Computed values

Crystal  Case  Theory  Remark  Initial-state ΔBE(O 1s) vs. the O mean in the defect-free film [eV]  Initial-state chemical shift of the O 1s XPS binding energy from the same atom's defect-free value [eV]
a-InGaZnO (In:Ga:Zn = 1:4:1)  O atom (bonded to 3 Ga; 2.69 Å from the defect) at an O vacancy holding one H (charge +1; as H on metal; the missing O was bonded to 1 In, 2 Ga and 1 Zn; nearest metals Ga at 1.8 Å, Zn at 2.1 Å, Ga at 2.3 Å, In at 2.4 Å and Ga at 3.5 Å)  DFT (r2SCAN)  not checked against measurements; a learned potential made the glass; without the cell's charged background, about 0.2 eV higher per unit of positive charge; with the core hole its sign may differ  -0.22  0.18
amorphous indium-zinc oxide (2:1 In:Zn)  O atom (bonded to 4 In; 3.00 Å from the defect) at interstitial H (charge -1; as a hydroxyl; nearest metals In at 2.6 Å, In at 2.8 Å, In at 2.8 Å, In at 2.8 Å and In at 3.2 Å)  DFT (r2SCAN)  not checked against measurements; a learned potential made the glass; it may ionize in a larger cell; metals trap two of the electrons, and in HSE06 such forms are almost never as stable as charge +1; includes a lasting rearrangement of the glass; without the cell's charged background, about 0.2 eV higher per unit of positive charge; with the core hole its sign may differ  0.26  -0.26
amorphous gallium-zinc oxide (5:1 Ga:Zn)  O atom (bonded to 2 Ga and 1 Zn; 2.93 Å from the defect) at an O vacancy (charge 0; the missing O was bonded to 3 Ga; nearest metals Ga at 1.5 Å, Ga at 1.5 Å, Ga at 2.4 Å, Ga at 2.9 Å and Ga at 3.3 Å)  DFT (r2SCAN)  not checked against measurements; a learned potential made the glass; with the core hole its sign may differ  -0.57  -0.29
amorphous gallium-zinc oxide (1:1 Ga:Zn)  O atom (bonded to 2 Ga and 1 Zn; to 3 Ga and 1 Zn without the defect; 3.91 Å from the defect) at interstitial H (charge -1; as a hydroxyl; nearest metals Ga at 2.4 Å, Ga at 2.6 Å, Zn at 2.7 Å, Ga at 2.8 Å and Ga at 2.8 Å)  DFT (r2SCAN)  not checked against measurements; a learned potential made the glass; metals trap two of the electrons; without the cell's charged background, about 0.2 eV higher per unit of positive charge; with the core hole its sign may differ  0.18  -0.88
amorphous In-Ga-Zn oxide (In:Ga:Zn = 2:1:1)  O atom (bonded to 2 In, 1 Ga and 1 Zn; 3.30 Å from the defect) at two interstitial H from a split H2 (charge 0; as one H on metal and a hydroxyl; the metals nearest to either H are In at 1.7 Å, Zn at 2.5 Å, Ga at 2.6 Å, In at 2.6 Å and Ga at 3.0 Å)  DFT (r2SCAN)  not checked against measurements; a learned potential made the glass; the structure isn't a minimum in HSE06; with the core hole its sign may differ  0.13  -0.01
amorphous gallium-zinc oxide (1:2 Ga:Zn)  O atom (neighbours Zn at 1.81 Å (which has 3 O), Ga at 1.86 Å (4 O), Zn at 1.99 Å (4 O); 2.44 Å from the defect) at an O vacancy (charge +2; the missing O was bonded to 1 Ga and 3 Zn; nearest metals Ga at 2.1 Å, Zn at 2.4 Å, Zn at 2.4 Å, Zn at 2.6 Å and Zn at 3.3 Å)  DFT (r2SCAN)  not checked against measurements; a learned potential made the glass; includes a lasting rearrangement of the glass; without the cell's charged background, about 0.2 eV higher per unit of positive charge; with the core hole its sign may differ  -0.46  -0.64
amorphous indium-gallium oxide (1:5 In:Ga)  O atom (bonded to 1 In and 2 Ga; 3.92 Å from the defect) at an O vacancy (charge 0; the missing O was bonded to 3 Ga; nearest metals Ga at 1.5 Å, Ga at 1.5 Å, Ga at 3.4 Å, Ga at 3.7 Å and Ga at 3.7 Å)  DFT (r2SCAN)  not checked against measurements; a learned potential made the glass; includes a lasting rearrangement of the glass; with the core hole its sign may differ  0.28  0.07
a-InGaZnO (In:Ga:Zn = 2:1:3)  O atom (bonded to 1 In and 3 Zn; 3.53 Å from the defect) at interstitial H (charge +1; as a hydroxyl; nearest metals Zn at 2.2 Å, Zn at 2.4 Å, Zn at 2.4 Å, Zn at 2.5 Å and Zn at 3.2 Å)  DFT (r2SCAN)  not checked against measurements; a learned potential made the glass; includes a lasting rearrangement of the glass; without the cell's charged background, about 0.2 eV higher per unit of positive charge; with the core hole its sign may differ  0.18  0.02
amorphous indium-gallium oxide (1:2 In:Ga)  O atom (bonded to 1 In and 2 Ga; 2.66 Å from the defect) at an O vacancy holding two H (charge 0; as two H on metals; the missing O was bonded to 2 In and 1 Ga; nearest metals Ga at 1.9 Å, Ga at 2.7 Å, In at 2.9 Å, Ga at 3.2 Å and In at 3.3 Å)  DFT (r2SCAN)  not checked against measurements; a learned potential made the glass; with the core hole its sign may differ  -0.78  -0.66
amorphous In-Ga-Zn oxide (In:Ga:Zn = 4:1:1)  O atom (bonded to 1 In and 3 Zn; 3.92 Å from the defect) at interstitial H (charge +1; as a hydroxyl; nearest metals In at 2.7 Å, Zn at 2.7 Å, Zn at 2.8 Å, In at 2.8 Å and In at 2.9 Å)  DFT (r2SCAN)  not checked against measurements; a learned potential made the glass; without the cell's charged background, about 0.2 eV higher per unit of positive charge; with the core hole its sign may differ  0.12  0.23
a-InGaZnO (In:Ga:Zn = 3:2:1)  O atom (bonded to 2 Ga and 1 Zn; 3.01 Å from the defect) at an O vacancy (charge +2; the missing O was bonded to 1 In, 1 Ga and 2 Zn; nearest metals In at 2.2 Å, Zn at 2.3 Å, Ga at 2.5 Å, Zn at 2.6 Å and In at 3.6 Å)  DFT (r2SCAN)  not checked against measurements; a learned potential made the glass; includes a lasting rearrangement of the glass; without the cell's charged background, about 0.2 eV higher per unit of positive charge; with the core hole its sign may differ  0.38  0.29
amorphous In-Ga-Zn oxide (In:Ga:Zn = 2:3:1)  O atom (bonded to 2 Ga and 2 Zn; 3.46 Å from the defect) at an O vacancy with one H 3.9 Å away (charge -1; as H on metal; the missing O was bonded to 1 In, 2 Ga and 1 Zn; the metals nearest to the vacant site are Zn at 1.5 Å, Ga at 1.8 Å, Ga at 2.1 Å, Zn at 2.6 Å and In at 3.6 Å)  DFT (r2SCAN)  not checked against measurements; a learned potential made the glass; metals trap two of the electrons, and in HSE06 such forms are almost never as stable as charge +1; without the cell's charged background, about 0.2 eV higher per unit of positive charge; with the core hole its sign may differ  -0.01  0.11
amorphous indium-gallium oxide (2:1 In:Ga)  O atom (bonded to 3 In and 1 Ga; 2.80 Å from the defect) at an O vacancy (charge +2; the missing O was bonded to 2 In and 1 Ga; nearest metals In at 2.0 Å, In at 2.1 Å, Ga at 2.4 Å, In at 2.9 Å and Ga at 3.4 Å)  DFT (r2SCAN)  not checked against measurements; a learned potential made the glass; includes a lasting rearrangement of the glass; without the cell's charged background, about 0.2 eV higher per unit of positive charge; with the core hole its sign may differ  0.28  -0.14
amorphous indium-zinc oxide (1:5 In:Zn)  O atom (bonded to 4 Zn; 3.36 Å from the defect) at an O vacancy with one H 2.2 Å away (charge -1; as H on metal; the missing O was bonded to 4 Zn; the metals nearest to the vacant site are Zn at 1.6 Å, Zn at 1.6 Å, Zn at 1.9 Å, Zn at 2.3 Å and Zn at 3.4 Å)  DFT (r2SCAN)  not checked against measurements; a learned potential made the glass; it may ionize in a larger cell; metals trap two of the electrons, and in HSE06 such forms are almost never as stable as charge +1; without the cell's charged background, about 0.2 eV higher per unit of positive charge; with the core hole its sign may differ  -0.06  -0.03
amorphous indium-zinc oxide (1:2 In:Zn)  O atom (bonded to 1 In and 3 Zn; 2.72 Å from the defect) at an O vacancy holding one H (charge -1; as H on metal; the missing O was bonded to 3 In and 2 Zn; nearest metals In at 1.8 Å, Zn at 2.1 Å, In at 2.3 Å, In at 2.8 Å and Zn at 2.9 Å)  DFT (r2SCAN)  not checked against measurements; a learned potential made the glass; it may ionize in a larger cell; metals trap two of the electrons, and in HSE06 such forms are almost never as stable as charge +1; without the cell's charged background, about 0.2 eV higher per unit of positive charge; with the core hole its sign may differ  0.07  -0.01
amorphous Ga2O3  O atom (neighbours Ga at 1.87 Å (which has 4 O), Ga at 1.88 Å (4 O), Ga at 1.91 Å (4 O); 2.2 Å from the defect) at an O vacancy holding one H (charge +1; as H on metal; the missing O was bonded to 3 Ga; nearest metals Ga at 2.0 Å, Ga at 2.0 Å, Ga at 2.2 Å, Ga at 3.1 Å and Ga at 3.3 Å)  DFT (r2SCAN)  not checked against measurements; a learned potential made the glass; without the cell's charged background, about 0.2 eV higher per unit of positive charge; with the core hole its sign may differ  0.85  1.12